Relaxed structures from a DFT study of a free-standing 1.31 nm thick (110) film of Ru2Al3 (I4/mmm); 6 atomic layers

They can include metastable forms, forms that only their symmetry keeps from distorting, and reference structures, such as a clean host or a free molecule. Many lattices were held, and may come from another functional.

A film (18 Al and 12 Ru atoms), relaxed in PBEsol:
30
Lattice="4.3502 0 0 2.1751 7.1392 0 0 0 25.9" pbc="T T F"
Al 2.175 2.822 7.441
Al 4.35 4.318 7.441
Al 2.175 0 7.609
Ru 4.35 1.494 7.571
Ru 2.175 5.645 7.571
Al 0 0 9.702
Ru 2.175 1.536 9.701
Al 4.35 2.778 9.684
Al 2.175 4.361 9.684
Ru 4.35 5.603 9.701
Al 2.175 0 11.85
Ru 4.35 1.513 11.863
Al 2.175 2.767 11.866
Al 4.35 4.372 11.866
Ru 2.175 5.626 11.863
Al 0 0 14.05
Ru 2.175 1.513 14.037
Al 4.35 2.767 14.034
Al 2.175 4.372 14.034
Ru 4.35 5.626 14.037
Al 2.175 0 16.198
Ru 4.35 1.536 16.199
Al 2.175 2.778 16.216
Al 4.35 4.361 16.216
Ru 2.175 5.603 16.199
Al 0 0 18.291
Ru 2.175 1.494 18.329
Ru 4.35 5.645 18.329
Al 4.35 2.822 18.459
Al 2.175 4.318 18.459

A film (18 Al and 12 Ru atoms), relaxed in r2SCAN:
30
Lattice="4.3502 0 0 2.1751 7.1392 0 0 0 25.9" pbc="T T F"
Ru 4.35 1.503 7.549
Al 2.175 2.826 7.455
Al 4.35 4.313 7.455
Ru 2.175 5.637 7.549
Al 2.175 0 7.62
Al 0 0 9.688
Ru 2.175 1.536 9.699
Al 4.35 2.776 9.679
Al 2.175 4.363 9.679
Ru 4.35 5.603 9.699
Al 2.175 0 11.859
Ru 4.35 1.521 11.859
Al 2.175 2.773 11.866
Al 4.35 4.366 11.866
Ru 2.175 5.618 11.859
Al 0 0 14.041
Ru 2.175 1.521 14.041
Al 4.35 2.773 14.034
Al 2.175 4.366 14.034
Ru 4.35 5.618 14.041
Al 2.175 0 16.212
Ru 4.35 1.536 16.201
Al 2.175 2.776 16.221
Al 4.35 4.363 16.221
Ru 2.175 5.603 16.201
Al 0 0 18.28
Ru 2.175 1.503 18.351
Al 4.35 2.826 18.445
Al 2.175 4.313 18.445
Ru 4.35 5.637 18.351
